When silicon-site ruthenium (Ru_Si) in 4H-silicon carbide (4H phase, 1×10²⁰ cm⁻³ defects on Si h sites, charge state +1, 1 unpaired spin each, without free-carrier scattering, orientationally averaged) is calculated with HSE06 (partly with r²SCAN force constants) + T-matrix and Boltzmann transport (remark: the same calculation in r2SCAN missed its lab check on dopants that give free carriers; the defect's scattering is probably a little low; leaves out scattering by the defect's spin or reorientation; rough, as its electronic state depends on the k-points; the force constants are rough), the reduction of the lattice thermal conductivity at 300 K is 63 % and the added thermal resistivity at 300 K is 3.6 m K/kW.